## amorphous gallium zinc oxide with an atomic Ga:Zn ratio of 1:2, Ga atom (neighbours O at 1.80, 1.85, 1.86 and 1.87 Å; nearest metal Zn at 2.72 Å), defect-free, quenched sample 2
LAK ΔSCF on r2SCAN geometries results
remark: not checked against measurements; a learned potential made the glass
core-level Ga 2p binding-energy shift (relative to its element's mean in the defect-free film): -0.62 eV